compound & system & functional & remark & result \\
\hline
O vacancy near the SiO₂/4H-SiC interface on the polar basal-plane faces & 0.9 Å into the amorphous SiO2 from interface 1, the Si face, (0001), of 4H-SiC against SiO2, total charge 0, reaction: Si-Si + H2O → Si-OH + H-Si & HISS & one path at one site in one model; the bonds that change differ from those named; an end point may not be fully relaxed; not checked against measurements & IS energy referenced to the separated reactants, neutral site and gas-phase H₂O -0.23 eV; E_FS − E(site⁰) − E(H₂O, gas) -0.71 eV \\
O vacancy near the interface of SiO₂-on-Si(001) (structure model 2) & 1.4 Å into the Si from interface 1, total charge 0, reaction: Si-Si + H2O → Si-OH + H-Si & r2SCAN meta-GGA & one path at one site in one model; may include a change elsewhere in the stack; not checked against measurements & IS energy referenced to the separated reactants, neutral site and gas-phase H₂O -0.19 eV; energy at the top of the minimum-energy path relative to the unreacted neutral site and isolated H₂O 1.10 eV; E_FS − E(site⁰) − E(H₂O, gas) -0.26 eV \\